{"formula": "monoclinic HfO2", "sg": "#14", "case": "Lu–Si defect pair (Lu(Hf)–Si(Hf)), in its lowest form at each charge", "xc": "HSE06", "remark": "not checked against measurements", "lowest principal value of the elastic dipole tensor for q = -1, E_F = E_VBM (positive = expansive) [eV]": -9.4, "intermediate principal value of the elastic dipole tensor (positive = expansive) for charge state -1, Fermi level at the VBM [eV]": 8.7, "maximum eigenvalue of the elastic dipole tensor P_ij for q = -1 and E_F = E_VBM (positive = expansive) [eV]": 13.9}
{"formula": "4H-CSi", "sg": "#186", "case": "C–C defect pair (C(i)–C(i)), in its lowest form at each charge", "xc": "DD-r²SCAN", "remark": "not checked against measurements", "lowest principal value of the elastic dipole tensor for q = +2, E_F = E_VBM (positive = expansive) [eV]": 6.0, "intermediate principal value of the elastic dipole tensor (positive = expansive) for charge state +2, Fermi level at the VBM [eV]": 21.9, "maximum eigenvalue of the elastic dipole tensor P_ij for q = +2 and E_F = E_VBM (positive = expansive) [eV]": 57.6}